hexagonal GaN, Be_i-P_N associate, charge +1, spin 1/2, about Cs symmetry, nucleus: Ga with 4 N at 1.93 to 2.02 Å, 3.74 Å from the atom with the most spin, mean of 2 alike by hybrid DFT (HSE06) (remark: this charge is never the stable one) => quadrupole coupling eQVzz/h of ⁶⁹Ga 23.6 MHz, field-gradient asymmetry η 0.29, net spin on the atom (in its Voronoi cell) 0.010 electrons, net s spin on the atom (in its PAW sphere) 0.003 electrons, net p spin on the atom (in its PAW sphere) 0.003 electrons, net d spin on the atom (in its PAW sphere) 0.001 electrons
β-Ga2O3, Ge_Ga-Fe_Ga associate, charge +1, spin 5/2, on the Ga site with 4 O at a mean 1.84 Å and the Ga site with 6 O at a mean 2.00 Å, about C1 symmetry, nucleus: Ga with 4 O at 1.83 to 1.86 Å, 3.28 Å from the atom with the most spin by r2SCAN on HSE06 geometries => quadrupole coupling eQVzz/h of ⁶⁹Ga 13.8 MHz, net spin on the atom (in its Voronoi cell) 0.007 electrons